Computed values

RbAu₃S₂ [C2/m] / DFT-r2SCAN / calculated minimum direct band gap: 1.652 eV
alpha-CdIn₂Se₄, +4.5% shear strain between [110] and [001] / HSE06@PBE / calculated minimum direct band gap: 1.581 eV; vs experimental value: unstrained CdIn2Se4 (pseudocubic, P-42m): smallest direct gap 1.72 eV (300 K, optical)